First-principles data

r²SCAN run on cubic SnIrMnTi (F-43m), (110) slab, 4.4 Å thick (remark: doubtful) finished: workfunction = 4.38 eV
N12 run on Zn2Ni6N, (111)-cut slab, film thickness ~12 Å, plane indexed on the ordered lattice, Cu replacing the outermost Ni atoms finished: workfunction = 4.54 eV
r²SCAN run on monoclinic Co2Fe (C2/m), (110) slab, 6.8 Å thick (remark: doubtful: this method may have relaxed the cell to another structure than the given one) finished: workfunction = 4.19 eV
MVS run on Cr2CoTe4, (001)-cut slab, film thickness ~12 Å, plane indexed on the ordered lattice, Se replacing the outermost Te atoms finished: workfunction = 5.05 eV
PBEsol run on tetragonal Al4Fe5Cr (P4/mmm), (101) slab, 11.0 Å thick (remark: doubtful) finished: workfunction = 4.11 eV
HSE06 run on TiNb2Ge6 (C222), (001) surface, 6.8 Å film finished: workfunction = 4.23 eV
r²SCAN run on orthorhombic Al2IrLa (Cmcm), (001) slab, 11.0 Å thick finished: workfunction = 3.82 eV
HSE06 run on tetragonal Cu4Pt5 (I4/mmm), (100) slab, 8.1 Å thick finished: workfunction = 4.97 eV
LDA run on tetragonal Ni2MgP2 (I4/mmm), (100) slab, 9.6 Å thick finished: workfunction = 4.71 eV
LDA run on orthorhombic SnVS4 (Pmn21), 2D sheet, 1-layer-thick film (remark: doubtful) finished: workfunction = 6.08 eV
HSE06 run on tetragonal NiPt2 (I4/mmm), (100) slab, 5.4 Å thick (remark: doubtful) finished: workfunction = 5.09 eV
r²SCAN run on Mo2C, (11-20) film, about 10 Å thick, with Ti for the outermost Mo (remark: doubtful) finished: workfunction = 3.16 eV
HSE12 run on L12 ZrPt3 (Pm-3m), (111) surface, 4.6 Å film finished: workfunction = 5.11 eV
v2-sregTM run on orthorhombic Al3Ag (Pmmn), (001) slab, 11.1 Å thick (remark: doubtful) finished: workfunction = 4.14 eV
PBEsol run on Zr3Fe2Au, (101) film, about 9 Å thick (on the ordered crystal's own axes), with Ru for the outermost Fe finished: workfunction = 3.85 eV
r²SCAN+SOC run on Lu2Ni2In (P4/mbm), (100) surface, 10.8 Å film finished: workfunction = 3.20 eV